W (Im-3m), large monolayer island on the (211) surface, unreconstructed, Wulff shape at 0 K from the step along [-111], the step along [01-1] (that of faces tilted towards (111)) and the step along [0-11] (that of faces tilted towards (100)) / RPBE on rescaled PBEsol geometries (remark: the same calculation in r2SCAN+rVV10 missed its lab check; not converged with the slab's thickness or the k-mesh) / ratio of the island's greatest width to its least 2.01 / share of the island's perimeter (taken by the step along [-111]) 63 % / share of the island's perimeter (taken by the step along [01-1] (that of faces tilted towards (111))) 18 % / share of the island's perimeter (taken by the step along [0-11] (that of faces tilted towards (100))) 18 %
Mo (Im-3m), large monolayer island on the (110) surface, unreconstructed, Wulff shape at 0 K from the step along [1-10], the step along [1-11] and the step along [001] / LDA on rescaled PBEsol geometries (remark: the same calculation in r2SCAN+rVV10 missed its lab check) / ratio of the island's greatest width to its least 1.34 / share of the island's perimeter (taken by the step along [1-10]) 8 % / share of the island's perimeter (taken by the step along [1-11]) 76 % / share of the island's perimeter (taken by the step along [001]) 16 %